DFT results

Formula	Theory	Remark	Hopping diffusion barrier in the easiest direction [eV]
single W adatom on Sn-substituted Cu(111) (Sn in 1/4 of the top layer)	r2SCAN+rVV10 in VASP	not checked against measurements; the adatom is metastable, as it's lower once it enters or rearranges the surface; functionals disagree on its spin; the added element's arrangement is assumed	0.504